Calculated properties

We ran r²SCAN+rVV10 on trichloro(cyclopentadienyl)hafnium adsorbed on bare (0001) face of ruthenium (1.01 nm² cell) (remark: the adsorbed molecule has a nearly broken bond) and found that its minimum Hf(molecule)–Ru(surface) distance is 2.50 Å, its minimum C(molecule)–Ru(surface) distance is 2.16 Å, its minimum Cl(molecule)–Ru(surface) distance is 2.50 Å, its maximum adsorption-induced Hf–C bond stretching in the molecule is 104 % and its total Bader charge of the adsorbed molecule is -0.42 e.